First-principles data

Q: What does r2SCAN meta-GGA give for Hf2TaInC2 (#194)?
A: The ρ × λ (worst axis) is 35.4 ×10⁻¹⁶ Ω m².

Q: What does r2SCAN meta-GGA give for CaCu5-type EuCu5?
A: The ρ × λ (worst axis) is 18.3 ×10⁻¹⁶ Ω m² and the transport spin polarization Pt is -19 %.

Q: What does r2SCAN meta-GGA give for La3Ni3Si2 (#62)?
A: The ρ × λ (worst axis) is 34.3 ×10⁻¹⁶ Ω m².

Q: What does r2SCAN meta-GGA give for Sc2Ni3Si4 (Cmce)?
A: The ρ × λ (worst axis) is 22.5 ×10⁻¹⁶ Ω m².

Task: estimate the r2SCAN+rVV10 result for GaSbTe2 (R-3m).
Answer: ρ × λ (worst axis) 686 ×10⁻¹⁶ Ω m²

Task: estimate the r2SCAN meta-GGA result for Sm5Ge3C (#193).
Answer: ρ × λ (worst axis) 84.3 ×10⁻¹⁶ Ω m²

Task: estimate the r2SCAN meta-GGA result for LiSc2SnO (P4/mmm).
Answer: ρ × λ (worst axis) 27.1 ×10⁻¹⁶ Ω m²

Task: estimate the r2SCAN meta-GGA result for Rh3PdZn4 (#139).
Answer: ρ × λ (worst axis) 14.1 ×10⁻¹⁶ Ω m²